First-principles data

crystal	symmetry	theory	result
triclinic Bi$_2$FeO$_5$	P$\bar{1}$	r²SCAN+U+rVV10	volumetric mass density 8.69 g/cm3; decomposition energy ΔE$_d$ (compound minus competing phases) 58 meV/atom
Sc4MgSi2	Pbcm	r2SCAN meta-GGA	volumetric mass density 2.98 g/cm3; decomposition energy ΔE$_d$ (compound minus competing phases) 49 meV/atom; energy of cohesion 4.46 eV per atom; DOS at the Fermi level 0.73 per eV per atom
CuZr2MoN4	P1	r2SCAN meta-GGA	volumetric mass density 6.80 g/cm3; decomposition energy ΔE$_d$ (compound minus competing phases) 129 meV/atom; energy of cohesion 6.10 eV per atom; DOS at the Fermi level 0.06 per eV per atom
SrZnGa2S5	Pna21	r2SCAN meta-GGA	volumetric mass density 3.62 g/cm3; decomposition energy ΔE$_d$ (compound minus competing phases) 82 meV/atom; energy of cohesion 3.84 eV per atom
Ir3Pt2P2	P4/nmm	r²SCAN+rVV10	volumetric mass density 16.42 g/cm3; energy of cohesion 6.40 eV per atom; DOS at the Fermi level 0.295 per eV per atom
MgGa2GeO6	P21/c	r2SCAN meta-GGA	volumetric mass density 5.18 g/cm3; decomposition energy ΔE$_d$ (compound minus competing phases) 9 meV/atom; energy of cohesion 5.04 eV per atom
monoclinic N$_4$Nb$_3$	C2/m	r2SCAN meta-GGA	volumetric mass density 6.91 g/cm3; DOS at the Fermi level 0.19 per eV per atom
orthorhombic Ag$_2$O$_4$Zn$_3$	Pna2$_1$	r2SCAN meta-GGA	volumetric mass density 6.78 g/cm3; decomposition energy ΔE$_d$ (compound minus competing phases) 39 meV/atom; energy of cohesion 3.49 eV per atom
orthorhombic Fe$_2$GaIrO$_6$	Ibca	r²SCAN+U	volumetric mass density 7.44 g/cm3
orthorhombic PScW	Pnma	r2SCAN meta-GGA	volumetric mass density 9.11 g/cm3; energy of cohesion 6.02 eV per atom; DOS at the Fermi level 0.351 per eV per atom
triclinic Cu$_2$O$_3$Zr	P$\bar{1}$	r2SCAN meta-GGA	volumetric mass density 6.56 g/cm3; decomposition energy ΔE$_d$ (compound minus competing phases) 68 meV/atom; energy of cohesion 5.73 eV per atom; DOS at the Fermi level 0.09 per eV per atom
tetragonal C$_2$NTi$_6$	P4$_2$/mnm	r2SCAN meta-GGA	volumetric mass density 4.68 g/cm3; decomposition energy ΔE$_d$ (compound minus competing phases) 4 meV/atom; energy of cohesion 6.33 eV per atom; DOS at the Fermi level 0.57 per eV per atom